DFT results

With PBEsol, we obtain for the (100) surface of PtCu2 (C2/m) (4.0 Å film) an electron work function of 4.97 eV.
Calculations on MoTi3Si2C6 (C2, no. 5) with r2SCAN+D3(BJ) yield a density of states N(E) averaged over approximately EF ± 0.4 eV of 0.433 states/eV per atom.
With optB88-vdW, we obtain for In2AsO5 (P-1, no. 2) a calculated Eg of 1.57 eV.
Calculations on the (001) surface plane of GeSiO4 (P2_1/c, no. 14) (4.7 Å thick film) with PBEsol+D3(BJ) (remark: doubtful: it includes the strain energy of another functional's geometry) yield a surface energy per unit area of 1.39 J/m^2.
With r2SCAN, we obtain for Ga3BP4 (P-43m, no. 215) a volume per atom of 18.1 A^3/atom.
With PET-OMAD-S (machine-learned potential), we obtain for Y3In2Al2GaN8 (Cm) a bulk modulus of 152 GPa.
With vdW-DF-cx, we obtain for a neutral Ge-site vacancy in Pt6Ge2Si (P31m, no. 157) (27-atom cell, chemical potentials of the pure elements) (remark: doubtful: it includes the strain energy of another functional's geometry) a defect formation energy of 2.19 eV.
Calculations on a two-dimensional (2D) nanosheet of Bi2Sb2Se3S3 with PBE yield an ionization potential of 5.77 eV.
Calculations on the (100) surface plane of NiTiGe (Pnma, no. 62) (9.2 Å thick film) with PBE yield a surface energy per unit area of 2.20 J/m^2.
With MACE-MPA-0+D3(BJ) (machine-learned potential), we obtain for SnHfSr2O6 (I4/m, no. 87) a volume per atom of 13.5 A^3/atom.
With r2SCAN+D4, we obtain for a two-dimensional (2D) nanosheet of GaIn3Se4 (Pm, no. 6) (1-layer) a calculated minimum direct band gap of 2.126 eV.
With LAK, we obtain for the (110) surface of BN (F-43m) (5.1 Å film) (remark: doubtful: it includes the strain energy of another functional's geometry) a surface energy per unit area of 2.75 J/m^2.